HSE gives the vacancy-Se pair (Va_P–Se_P) in indium(III) phosphide (InP) (remark: at or just beyond a band edge in HSE06) a charge-state transition level (2+/4+) referenced to the VBM of -0.07 eV and a charge-state transition level (2+/4+) under the CBM of 1.42 eV.

r2SCAN+rVV10 with HSE06 band edges gives interstitial H in As2Se3 (space group P-1) a charge-state transition level (−/+) referenced to the VBM of 0.95 eV and a charge-state transition level (−/+) under the CBM of 0.95 eV.

r2SCAN+rVV10 with HSE06 band edges predicts that interstitial H (H_i) in orthorhombic MgCdTe2 (space group Pmn21, No. 31) has a charge-state transition level (−/+) referenced to the VBM of 1.17 eV and a charge-state transition level (−/+) under the CBM of 1.19 eV.

r2SCAN+rVV10 with HSE06 band edges gives Pm on Mo's site in MoSeS (space group P-6m2) (site 1a at 0 0 0) (remark: further charges may be stable; 4f levels left out) a charge-state transition level (−/0) referenced to the VBM of 0.08 eV and a charge-state transition level (−/0) under the CBM of 0.91 eV.

HSE predicts that the F-F pair (F_O–F_O) in baddeleyite (zirconium oxide) has a charge-state transition level (+/2+) referenced to the VBM of 4.82 eV, a charge-state transition level (+/2+) under the CBM of 0.39 eV, a charge-state transition level (0/+) referenced to the VBM of 5.02 eV and a charge-state transition level (0/+) under the CBM of 0.19 eV.

DD-RSH-CAM gives a S-on-As substitution (S_As) in monoclinic SrGa2As2 (space group P2/m, No. 10) (2n position, fractional coordinates 0.24, 0.5, 0.02) a charge-state transition level (0/+) referenced to the VBM of 0.88 eV and a charge-state transition level (0/+) under the CBM of 0.00 eV.

DD-RSH-CAM predicts that a Cd-on-Zn antisite (Cd_Zn) in rhombohedral Cd4ZnS5 (space group R3m, No. 160) (remark: further charges may be stable) has a charge-state transition level (0/2+) referenced to the VBM of 0.20 eV and a charge-state transition level (0/2+) under the CBM of 2.58 eV.

r2SCAN with HSE06 band edges predicts that a native Te interstitial (Te_i) in hexagonal BaGeTeO6 (space group P-6c2, No. 188) has a charge-state transition level (3+/4+) referenced to the VBM of 0.94 eV, a charge-state transition level (3+/4+) under the CBM of 4.01 eV, a charge-state transition level (2+/3+) referenced to the VBM of 1.32 eV, a charge-state transition level (2+/3+) under the CBM of 3.63 eV, a charge-state transition level (+/2+) referenced to the VBM of 2.92 eV and a charge-state transition level (+/2+) under the CBM of 2.03 eV.

DD-RSH-CAM predicts that a F-on-Te substitution (F_Te) in orthorhombic Cs2Te3 (space group Cmc21, No. 36) (site 8b, x/a = 0.25, y/b = 0.33, z/c = 0.85) has a charge-state transition level (0/+) referenced to the VBM of 0.59 eV, a charge-state transition level (0/+) under the CBM of 0.82 eV, a charge-state transition level (−/0) referenced to the VBM of 0.94 eV and a charge-state transition level (−/0) under the CBM of 0.47 eV.

HSE gives C on Si's site next to Mg on Si's site in α-quartz SiO2 (space group P3221) (remark: C_Si–Mg_Si can rearrange into a lower defect) a charge-state transition level (−/0) referenced to the VBM of 2.50 eV, a charge-state transition level (−/0) under the CBM of 5.28 eV, a charge-state transition level (2−/−) referenced to the VBM of 3.30 eV and a charge-state transition level (2−/−) under the CBM of 4.48 eV.

DD-RSH-CAM predicts that a vacant Zn site (Va_Zn) in triclinic ZnIn2Se2S2 (space group P1, No. 1) (remark: further charges may be stable) has a charge-state transition level (2+/3+) referenced to the VBM of 0.11 eV, a charge-state transition level (2+/3+) under the CBM of 2.51 eV, a charge-state transition level (0/2+) referenced to the VBM of 0.56 eV, a charge-state transition level (0/2+) under the CBM of 2.06 eV, a charge-state transition level (−/0) referenced to the VBM of 1.23 eV and a charge-state transition level (−/0) under the CBM of 1.39 eV.

PBE0 predicts that Mg on Al's site next to interstitial H in theta-Al2O3 (space group C2/m) has a charge-state transition level (0/+) referenced to the VBM of 0.55 eV and a charge-state transition level (2−/0) referenced to the VBM of 5.37 eV.